low-density amorphous InGaZnO4 (5.24 g/cm³), Zn atom (bonded to 4 O at 1.86 to 2.39 Å), defect-free, quenched sample 1 / r²SCAN with semicore states (remark: such values missed their lab check; a learned potential made the glass) / ⁶⁷Zn C_Q 42.1 MHz